Simulation summary

Crystal & Space group & Method & Theoretical E_gap [eV] \\
\hline
N1 Se4 Sr1 V3 & #10 & hybrid DFT (HSE06) & 0.73 \\